DFT results

When the (10$\bar{1}$0) surface plane of AsBi$_2$Te (R$\bar{3}$m) (slab thickness = 7.8 Å) is calculated with HSE06 hybrid DFT (remark: doubtful), the N(E) within ~0.2 eV of E$_F$ is 0.390 states/eV per atom.
We ran r2SCAN meta-GGA on the (100) surface plane of PtTe$_5$ (P2/m) (slab thickness = 15.3 Å) and found that its work function φ is 5.0 eV.
When Al$_4$CuMo$_{10}$Rh (I$\bar{4}$2m) is calculated with GGA-PBEsol, the volume per atom is 15 Å³ per atom.
We ran mBEEF on Cu2ZrS3 (C2/m) and found that its average electron effective mass is 0.98 mₑ.
When the (11-20) surface of ScInAl (P-6m2) (11.6 Å film) is calculated with GGA-PBEsol, the N(E) within ~0.2 eV of E$_F$ is 0.579 states/eV per atom.
We ran MACE-MPA-0 (machine-learned potential) on GeP$_4$SiZn$_2$ (I$\bar{4}$) and found that its heat of formation is -0.3 eV atom⁻¹.
We ran HSE06 hybrid DFT on Co$_3$Nb$_2$Sn (P6$_3$/mmc) and found that its calculated electronic band gap is 0.0 eV.
When a Mn atom occupying a Co lattice site in AgAl$_2$Co (I$\bar{4}$m2) (1 in every 9 substituted) is calculated with PET-OMat-S (machine-learned potential), the ΔE$_{sub}$ is 0.4 eV.
We ran HSE03 on the (100) surface plane of MgSe$_3$Zn$_2$ (I$\bar{4}$m2) (slab thickness = 10.1 Å) and found that its calculated electronic band gap is 2.8 eV.
When FeO$_6$YZn (P312) is calculated with PBEsol+DMFT, the calculated electronic band gap is 0.0 eV.
We ran BEEF-vdW on the (100) surface of BaPt4Al4 (I4/m) (8.7 Å film) (remark: doubtful) and found that its N(E) within ~0.2 eV of E$_F$ is 0.523 states/eV per atom.
When a neutral vacant Al site (11-fold site) in Al$_5$CoHf (P4/mmm) (28-atom supercell) is calculated with DFT-LDA, the N(E) within ~0.4 eV of E$_F$ is 0.344 states/eV per atom.
When LaPdSb$_2$ (P4/nmm) is calculated with HISS+SOC, the N(E) within ~0.2 eV of E$_F$ is 0.474 states/eV per atom.
We ran r2SCAN+SOC on an As atom occupying a Si lattice site (5-fold site) in Ca$_2$GaPt$_7$Si$_3$ (I$\bar{4}$m2) (1 in every 6 substituted) (remark: doubtful: it includes the strain energy of another functional's geometry) and found that its ΔE$_{sub}$ is 0.9 eV.
We ran r2SCAN+rVV10 on a neutral vacant Co site in CoCNO$_2$H$_5$Cl$_2$ (C2/c) (48-atom supercell) and found that its average outward breathing displacement of the defect's nearest neighbours is 0.153 Å and its maximum change in position of a host atom is 0.447 Å.
We ran r2SCAN meta-GGA on neutral interstitial H in N$_3$Ti$_2$Zr (P$\bar{3}$m1) (relative to the pure elements, supercell of 48 atoms) and found that its E$_{form}$ is 1.8 eV.
We ran optB88-vdW on As$_2$Ta$_9$Te$_{16}$ (P1) (far configuration) and found that its N(E) within ~0.4 eV of E$_F$ is 0.439 states/eV per atom.
We ran WC on the (110) surface of TaCo2Ga (Fm-3m) (6.2 Å film) (remark: doubtful) and found that its largest on-site spin moment is 0.004 μB.
We ran MACE-MPA-0 (machine-learned potential) on B$_2$Fe$_5$Ga (I4/mcm) and found that its heat of formation is -0.2 eV atom⁻¹.
We ran HSE06+D3(BJ) on NbS$_8$Ti$_3$ (P$\bar{3}$m1) and found that its N(E) within ~0.4 eV of E$_F$ is 0.229 states/eV per atom.
When BiGe$_2$InTe$_5$ (P3m1) is calculated with r2SCAN+rVV10, the a is 4.231 Å and the lattice constant c is 17.54 Å.
When the (001) surface plane of AlAu$_3$Ga$_2$ (Pmmn) (slab thickness = 15.7 Å) is calculated with N12, the work function φ is 4.0 eV.
When a S atom occupying an O lattice site (next to 6 Cd) in ordered Cd$_{0.8}$Hg$_{0.2}$O (C2/m) (1 in every 15 substituted) is calculated with r2SCAN meta-GGA, the a is 11.25 Å, the unit-cell edge length b is 3.391 Å, the lattice constant c is 8.301 Å, the mean dopant-site bond length (CN = 6) is 2.552 Å and the relative change in volume per atom is 3.339 %.
When Al$_3$CuNi$_4$ (P4/mmm) is calculated with GGA-PBEsol, the N(E) within ~0.2 eV of E$_F$ is 0.477 states/eV per atom.